Relaxed structures from a DFT study of Be on Ga's site at the perfect screw dislocation in GaAs (F-43m)

They can include metastable forms and reference structures, such as a clean host or a free molecule. Learned potentials proposed many of the starting structures, and made any amorphous part.

The defect in the dipole's cell (As288BeGa287, charge -1), relaxed in r2SCAN:
576
Lattice="21.2493 -19.6576 2.0034 20.655 19.6576 -2.0062 0 0 16.0337" pbc="T T T"
Ga 30.106 10.231 -0.973
As 27.776 9.462 -0.756
Ga 13.839 6.895 -0.675
As 13.841 9.347 -0.742
As 25.467 6.179 -0.563
Ga 16.154 10.182 -0.596
Ga 23.124 10.26 -0.568
As 16.15 12.635 -0.56
Ga 25.428 13.558 -0.593
As 18.511 6.124 -0.503
Ga 20.823 6.964 -0.486
As 20.81 9.42 -0.529
As 23.113 12.718 -0.507
Ga 18.457 13.475 -0.473
Ga 18.543 3.672 -0.358
As 18.433 15.929 -0.326
Ga 20.731 16.783 -0.297
Ga 40.724 0.399 0.024
As 20.659 19.232 -0.032
Ga 5.786 0.485 0.111
Ga 30.004 0.543 0.326
As 25.728 -3.651 0.396
Ga 14.123 -2.954 0.382
As 5.686 2.925 0.384
Ga 35.974 3.604 0.432
Ga 28.068 -2.835 0.544
As 33.671 2.729 0.604
Ga 8.002 3.701 0.619
As 11.853 -3.881 0.693
As 8.009 6.166 0.733
As 30.405 -6.934 0.847
Ga 11.81 -6.297 0.772
Ga 31.286 6.951 0.905
As 10.335 9.408 0.984
As 31.291 9.411 0.982
As 9.459 -6.97 1.119
Ga 10.329 6.949 1.063
Ga 32.705 -6.088 1.215
As 28.943 6.245 1.216
Ga 12.665 10.189 1.211
As 12.727 2.787 1.331
Ga 28.957 3.818 1.293
Ga 26.616 10.278 1.291
As 32.617 -3.622 1.424
As 15.017 6.094 1.377
Ga 24.305 6.996 1.449
As 17.323 9.38 1.427
As 24.296 9.453 1.42
As 26.615 12.741 1.363
Ga 14.971 13.455 1.428
Ga 7.038 -2.766 1.528
Ga 15.032 3.636 1.522
As 21.992 6.155 1.526
Ga 17.332 6.925 1.477
Ga 19.635 10.218 1.476
As 19.623 12.673 1.526
Ga 21.931 13.514 1.522
As 4.737 -3.639 1.584
Ga 34.969 -2.947 1.59
As 26.665 2.901 1.578
As 10.712 -0.566 1.66
As 19.713 2.85 1.683
Ga 22.018 3.698 1.667
As 21.895 15.967 1.68
As 34.883 -0.493 1.908
Ga 12.946 0.372 1.918
Ga 26.623 0.431 1.901
As 17.506 -0.452 2.025
As 24.349 -0.4 1.985
Ga 2.279 0.439 2.003
Ga 19.801 0.403 1.971
Ga 37.2 0.366 2.003
As 6.956 -0.331 2.095
As 20.004 -16.807 2.292
Ga 22.306 -15.952 2.307
As 22.203 -3.691 2.288
Ga 17.573 -2.904 2.275
Ga 24.51 -2.842 2.326
As 22.283 -13.497 2.444
As 19.923 -6.988 2.442
Ga 22.235 -6.144 2.445
As 15.271 -3.751 2.404
As 37.163 2.81 2.388
Ga 4.531 3.734 2.406
Ga 17.622 -12.745 2.492
Ga 24.595 -12.656 2.517
As 17.618 -10.286 2.543
As 24.597 -10.198 2.546
Ga 19.932 -9.444 2.492
Ga 15.28 -6.205 2.539
As 15.307 -13.587 2.591
As 26.925 -6.891 2.605
As 29.4 -3.578 2.635
Ga 10.611 -2.913 2.612
Ga 26.912 -9.344 2.679
As 9.175 3.016 2.721
Ga 32.476 3.632 2.744
Ga 12.965 -9.478 2.759
As 12.969 -7.027 2.773
Ga 29.25 -6.034 2.782
As 32.476 6.1 2.835
Ga 30.075 0.575 2.931
Ga 30.111 10.247 3.038
Ga 9.075 0.611 3.067
As 11.522 6.113 3.136
As 33.912 -7.024 3.202
Ga 8.288 -6.1 3.187
As 30.133 2.991 3.249
Ga 11.524 3.646 3.229
Ga 13.841 6.925 3.338
Ga 27.783 7.006 3.274
As 13.83 9.384 3.268
As 27.783 9.463 3.269
As 8.313 -3.629 3.361
Be 31.58 -2.934 3.364
As 25.468 6.185 3.447
Ga 16.15 10.195 3.413
Ga 23.121 10.252 3.441
As 16.139 12.649 3.447
Ga 25.425 13.548 3.407
As 18.505 6.113 3.505
Ga 20.817 6.957 3.52
As 20.808 9.413 3.478
As 23.112 12.708 3.499
Ga 18.449 13.484 3.537
As 36.209 -3.752 3.564
Ga 3.54 -2.833 3.648
As 16.219 2.812 3.587
Ga 25.494 3.728 3.565
Ga 38.506 -2.91 3.694
As 23.188 2.886 3.69
Ga 18.532 3.657 3.651
As 18.419 15.939 3.684
Ga 20.719 16.79 3.717
As 38.449 -0.457 3.943
As 27.923 -0.336 3.879
As 3.384 -0.394 3.99
As 20.964 -0.424 3.999
Ga 16.267 0.373 3.968
Ga 23.245 0.436 3.969
Ga 40.739 0.399 3.999
As 20.631 19.239 3.993
As 13.938 -0.481 4.07
Ga 33.847 0.339 4.05
Ga 5.651 0.442 4.076
As 23.478 -16.77 4.287
Ga 18.818 -16.002 4.329
As 18.741 -3.726 4.294
Ga 21.043 -2.874 4.264
As 31.671 -0.715 4.253
Ga 18.763 -6.18 4.44
As 25.712 -3.636 4.388
Ga 14.079 -2.926 4.389
Ga 28.031 -2.782 4.421
As 5.708 2.91 4.394
As 18.798 -13.544 4.474
As 25.761 -13.47 4.527
Ga 21.11 -12.697 4.457
As 21.105 -10.24 4.498
Ga 23.42 -9.397 4.533
As 16.453 -7.021 4.529
As 23.414 -6.94 4.474
Ga 35.97 3.621 4.456
Ga 14.143 -12.765 4.642
Ga 16.456 -9.477 4.564
Ga 25.732 -6.094 4.56
As 33.669 2.767 4.643
Ga 28.075 -12.645 4.698
As 14.145 -10.312 4.712
As 28.079 -10.195 4.704
As 11.744 -3.662 4.679
Ga 7.996 3.838 4.679
As 30.418 -6.953 4.842
Ga 11.759 -6.147 4.773
As 7.987 6.259 4.756
Ga 30.403 -9.402 4.933
Ga 31.282 6.936 4.905
As 10.338 9.42 4.991
As 31.287 9.399 4.984
As 9.45 -6.946 5.136
Ga 10.334 6.965 5.069
Ga 32.764 -6.236 5.193
As 32.742 -3.829 5.151
As 28.963 6.157 5.235
Ga 12.662 10.201 5.249
Ga 28.963 3.686 5.346
Ga 26.604 10.287 5.298
As 12.721 2.737 5.37
As 15.012 6.076 5.38
As 17.322 9.376 5.43
As 24.292 9.448 5.43
As 26.599 12.74 5.375
Ga 7.058 -2.809 5.501
Ga 15.03 3.612 5.538
As 21.987 6.156 5.534
Ga 17.328 6.918 5.485
Ga 24.299 6.99 5.459
Ga 19.636 10.217 5.482
As 19.627 12.674 5.529
Ga 14.973 13.453 5.451
Ga 21.938 13.518 5.527
As 4.744 -3.655 5.584
Ga 35.012 -2.977 5.57
As 26.645 2.918 5.587
Ga 9.04 0.558 5.673
As 19.712 2.85 5.688
Ga 22.017 3.701 5.671
As 21.908 15.975 5.68
As 35.128 -0.519 5.917
Ga 19.784 0.4 5.948
Ga 26.752 0.474 5.857
As 17.5 -0.46 5.973
As 6.831 -0.388 6.025
As 24.443 -0.381 5.988
Ga 2.271 0.438 6.049
Ga 37.363 0.367 6.012
Ga 12.852 0.331 6.133
As 20.003 -16.81 6.295
Ga 22.304 -15.96 6.31
As 22.218 -3.681 6.303
Ga 17.564 -2.908 6.27
Ga 24.528 -2.826 6.337
As 15.263 -3.76 6.384
As 37.189 2.805 6.387
Ga 4.527 3.732 6.388
As 22.285 -13.505 6.45
Ga 17.624 -12.738 6.503
Ga 24.596 -12.661 6.525
Ga 19.936 -9.438 6.503
As 19.929 -6.981 6.455
Ga 15.277 -6.214 6.534
Ga 22.243 -6.137 6.456
As 15.312 -13.575 6.612
As 17.622 -10.279 6.556
As 24.589 -10.207 6.553
As 26.903 -6.926 6.606
As 29.228 -3.652 6.59
Ga 12.96 -9.484 6.733
Ga 26.908 -9.381 6.679
As 12.959 -7.028 6.72
As 9.17 2.872 6.653
Ga 29.227 -6.105 6.773
Ga 10.609 -3.013 6.826
Ga 32.433 3.635 6.778
As 31.64 -0.603 6.856
As 32.458 6.103 6.85
Ga 30.106 10.231 7.044
Ga 31.584 -3.029 7.116
As 10.696 -0.588 7.083
As 11.507 6.106 7.139
Ga 8.267 -6.107 7.209
Ga 11.48 3.645 7.204
Ga 27.775 7.014 7.248
As 33.906 -7.006 7.259
As 30.124 2.864 7.333
Ga 13.839 6.897 7.341
As 13.84 9.35 7.269
As 27.776 9.463 7.26
As 8.271 -3.65 7.402
Ga 16.154 10.182 7.421
Ga 23.124 10.26 7.449
Ga 25.428 13.558 7.424
As 18.512 6.124 7.514
As 25.467 6.179 7.454
Ga 20.823 6.964 7.531
As 20.81 9.42 7.489
As 16.151 12.636 7.455
As 23.113 12.718 7.51
Ga 18.458 13.476 7.543
As 36.194 -3.754 7.587
Ga 3.556 -2.826 7.649
As 16.243 2.818 7.603
Ga 25.488 3.722 7.601
Ga 38.494 -2.911 7.712
As 23.179 2.886 7.696
Ga 18.543 3.672 7.659
As 18.429 15.93 7.686
Ga 20.729 16.782 7.719
Ga 33.785 0.31 7.831
Ga 23.236 0.434 7.943
As 38.442 -0.463 8.014
As 3.483 -0.382 8.003
As 20.937 -0.42 7.992
As 27.787 -0.394 7.966
Ga 16.43 0.382 7.972
Ga 40.722 0.399 8.04
As 20.658 19.232 7.984
As 14.188 -0.503 8.058
Ga 5.786 0.484 8.128
As 23.471 -16.768 8.299
Ga 18.829 -15.993 8.336
As 18.727 -3.72 8.299
Ga 21.032 -2.869 8.267
Ga 30.006 0.537 8.3
Ga 18.753 -6.176 8.448
As 25.705 -3.656 8.406
Ga 14.124 -2.953 8.399
As 5.686 2.924 8.401
Ga 35.971 3.6 8.446
As 18.805 -13.54 8.481
As 25.763 -13.471 8.539
Ga 21.115 -12.697 8.463
As 21.107 -10.242 8.505
Ga 23.421 -9.401 8.543
As 16.44 -7.015 8.538
As 23.413 -6.947 8.485
Ga 28.024 -2.817 8.491
Ga 16.445 -9.473 8.574
Ga 25.73 -6.11 8.571
As 33.667 2.722 8.615
Ga 8.002 3.7 8.636
Ga 14.128 -12.751 8.653
Ga 28.071 -12.627 8.742
As 14.124 -10.286 8.721
As 28.077 -10.179 8.73
As 11.854 -3.881 8.71
Ga 11.811 -6.297 8.789
As 8.008 6.165 8.75
Ga 30.411 -9.404 8.948
As 30.405 -6.943 8.855
Ga 31.287 6.951 8.921
As 10.335 9.404 9.002
As 31.291 9.411 8.999
As 9.459 -6.97 9.136
Ga 10.329 6.945 9.08
Ga 32.714 -6.14 9.215
As 28.941 6.249 9.232
Ga 12.666 10.18 9.229
As 32.692 -3.66 9.299
As 12.727 2.787 9.348
Ga 28.954 3.824 9.308
Ga 26.616 10.278 9.308
As 15.016 6.096 9.393
As 17.322 9.38 9.443
As 24.296 9.453 9.438
As 26.615 12.74 9.38
Ga 14.978 13.451 9.446
Ga 7.038 -2.767 9.545
Ga 15.031 3.638 9.539
As 21.993 6.154 9.543
Ga 17.332 6.925 9.494
Ga 24.305 6.995 9.466
Ga 19.635 10.218 9.493
As 19.622 12.673 9.543
Ga 21.931 13.515 9.539
As 4.737 -3.64 9.601
Ga 35.023 -2.932 9.593
As 26.665 2.902 9.596
As 10.712 -0.566 9.677
As 19.714 2.85 9.7
Ga 22.018 3.697 9.685
As 21.892 15.967 9.696
As 34.876 -0.484 9.909
Ga 12.946 0.372 9.935
Ga 26.616 0.431 9.92
As 17.506 -0.452 10.042
As 24.345 -0.399 10.003
Ga 2.279 0.438 10.02
Ga 19.801 0.402 9.989
Ga 37.202 0.369 10.016
As 6.956 -0.331 10.112
As 20.003 -16.808 10.308
Ga 22.305 -15.953 10.324
As 22.201 -3.692 10.307
Ga 17.575 -2.904 10.293
Ga 24.506 -2.84 10.346
As 15.272 -3.751 10.421
As 37.163 2.811 10.402
Ga 4.531 3.733 10.423
As 22.282 -13.499 10.461
Ga 17.621 -12.747 10.508
Ga 24.593 -12.66 10.534
Ga 19.932 -9.445 10.509
As 19.923 -6.988 10.459
Ga 22.235 -6.145 10.463
As 15.306 -13.589 10.607
As 17.618 -10.287 10.559
As 24.593 -10.202 10.563
As 26.913 -6.903 10.624
Ga 15.28 -6.205 10.556
As 29.27 -3.628 10.638
Ga 10.611 -2.913 10.629
Ga 26.907 -9.357 10.696
As 9.175 3.015 10.739
Ga 12.965 -9.478 10.776
As 12.969 -7.027 10.79
Ga 29.247 -6.096 10.804
Ga 32.476 3.628 10.753
Ga 30.038 0.593 10.91
As 32.475 6.098 10.852
Ga 9.075 0.61 11.084
Ga 30.111 10.247 11.055
As 33.916 -7.029 11.219
Ga 8.288 -6.1 11.204
Ga 11.524 3.646 11.247
As 11.522 6.112 11.155
As 30.129 3 11.265
Ga 27.783 7.006 11.292
As 13.828 9.386 11.29
As 27.783 9.463 11.286
As 8.314 -3.629 11.378
Ga 31.572 -2.92 11.381
Ga 13.84 6.925 11.356
Ga 16.15 10.193 11.43
Ga 25.425 13.548 11.424
As 18.505 6.113 11.521
As 25.468 6.184 11.465
Ga 20.817 6.957 11.537
As 20.807 9.413 11.495
Ga 23.121 10.252 11.458
As 16.139 12.648 11.467
As 23.112 12.708 11.515
As 36.214 -3.753 11.583
As 16.219 2.812 11.603
Ga 25.494 3.727 11.586
Ga 18.449 13.485 11.555
Ga 38.513 -2.908 11.711
Ga 3.538 -2.834 11.665
As 23.189 2.886 11.708
Ga 18.532 3.657 11.668
As 18.416 15.94 11.706
Ga 20.717 16.79 11.735
As 27.919 -0.339 11.9
As 38.448 -0.455 11.959
As 3.384 -0.394 12.007
As 20.965 -0.424 12.018
Ga 16.267 0.373 11.985
Ga 23.246 0.436 11.991
Ga 40.74 0.4 12.015
As 20.631 19.239 12.009
As 13.938 -0.481 12.086
Ga 5.651 0.441 12.092
Ga 33.895 0.359 12.068
As 23.478 -16.771 12.303
Ga 18.819 -16.002 12.344
As 18.742 -3.726 12.312
Ga 21.045 -2.874 12.285
As 31.665 -0.576 12.338
As 25.7 -3.638 12.414
Ga 14.079 -2.926 12.406
As 5.708 2.909 12.411
As 18.798 -13.544 12.49
As 25.76 -13.472 12.544
Ga 21.11 -12.698 12.474
As 21.104 -10.241 12.515
As 16.453 -7.022 12.545
As 23.413 -6.94 12.492
Ga 18.763 -6.18 12.458
Ga 28.01 -2.775 12.487
Ga 35.978 3.628 12.472
Ga 16.456 -9.477 12.581
Ga 23.42 -9.398 12.551
Ga 25.731 -6.097 12.585
Ga 14.143 -12.766 12.658
Ga 28.074 -12.649 12.716
As 14.144 -10.312 12.729
As 28.076 -10.198 12.723
As 11.745 -3.662 12.695
As 33.677 2.779 12.658
Ga 7.996 3.837 12.697
Ga 11.759 -6.147 12.79
As 7.987 6.259 12.774
As 30.413 -6.964 12.874
Ga 31.282 6.934 12.922
Ga 30.403 -9.416 12.955
As 10.337 9.419 13.014
As 31.287 9.398 13.001
Ga 10.333 6.963 13.088
As 9.45 -6.946 13.152
Ga 32.767 -6.293 13.224
As 32.797 -3.881 13.317
As 28.962 6.157 13.253
Ga 12.662 10.199 13.277
Ga 26.604 10.287 13.315
As 12.721 2.737 13.387
Ga 28.962 3.687 13.369
As 15.012 6.075 13.397
As 17.322 9.376 13.447
As 24.292 9.448 13.447
As 26.599 12.74 13.391
Ga 7.058 -2.809 13.518
Ga 17.328 6.918 13.501
Ga 24.299 6.991 13.476
Ga 19.636 10.217 13.499
As 19.627 12.674 13.546
Ga 14.972 13.45 13.47
Ga 21.938 13.519 13.543
As 4.743 -3.656 13.6
Ga 35.068 -2.963 13.609
As 26.646 2.915 13.607
Ga 15.029 3.611 13.555
As 21.987 6.155 13.551
Ga 9.039 0.558 13.691
As 19.712 2.85 13.704
Ga 22.017 3.701 13.688
As 21.908 15.975 13.697
As 35.136 -0.511 13.948
Ga 26.761 0.471 13.893
As 17.5 -0.46 13.989
As 6.831 -0.388 14.042
As 24.448 -0.382 14.009
Ga 19.784 0.4 13.966
Ga 37.374 0.372 14.033
Ga 12.852 0.331 14.15
Ga 2.271 0.439 14.066
As 20.003 -16.809 14.311
Ga 22.305 -15.96 14.326
As 22.22 -3.68 14.325
Ga 17.563 -2.908 14.287
As 15.263 -3.76 14.401
Ga 24.531 -2.826 14.372
As 37.192 2.809 14.405
Ga 4.527 3.732 14.405
As 22.285 -13.504 14.467
Ga 17.627 -12.735 14.52
Ga 24.596 -12.66 14.543
Ga 19.937 -9.437 14.521
As 19.93 -6.98 14.473
Ga 22.243 -6.136 14.476
As 15.314 -13.57 14.628
As 17.623 -10.277 14.573
As 24.59 -10.206 14.571
As 26.904 -6.923 14.628
Ga 15.277 -6.214 14.551
As 29.238 -3.645 14.629
Ga 12.96 -9.484 14.749
Ga 26.909 -9.378 14.699
As 12.959 -7.028 14.737
As 9.169 2.872 14.67
Ga 29.228 -6.1 14.808
Ga 10.609 -3.014 14.842
Ga 32.431 3.635 14.802
As 31.65 -0.605 14.935
As 32.459 6.103 14.867
As 10.696 -0.588 15.1
Ga 8.267 -6.107 15.225
Ga 31.59 -3.034 15.247
Ga 11.479 3.644 15.222
As 11.507 6.106 15.157
As 33.902 -7.008 15.304
As 30.125 2.857 15.35
Ga 27.776 7.013 15.267
As 8.27 -3.65 15.418
As 36.195 -3.758 15.634
As 16.243 2.818 15.62
Ga 25.488 3.722 15.619
Ga 38.494 -2.911 15.741
Ga 3.556 -2.826 15.666
As 23.18 2.886 15.713
Ga 33.8 0.315 15.878
As 38.445 -0.462 16.035
As 3.483 -0.381 16.019
As 20.938 -0.42 16.01
As 27.8 -0.411 15.992
Ga 16.43 0.381 15.989
Ga 23.238 0.433 15.963
As 14.188 -0.503 16.074
As 23.471 -16.767 16.316
As 18.725 -3.72 16.316
Ga 21.03 -2.869 16.285
Ga 18.833 -15.991 16.354
As 18.807 -13.538 16.498
Ga 21.116 -12.695 16.48
As 21.109 -10.241 16.523
As 23.415 -6.945 16.502
Ga 18.753 -6.176 16.465
As 25.763 -13.469 16.556
Ga 16.446 -9.472 16.591
Ga 23.422 -9.398 16.561
As 16.44 -7.014 16.555
Ga 25.732 -6.102 16.595
Ga 14.129 -12.75 16.671
As 14.124 -10.285 16.738
As 28.078 -10.176 16.749
Ga 28.071 -12.624 16.76
Ga 30.41 -9.393 16.967
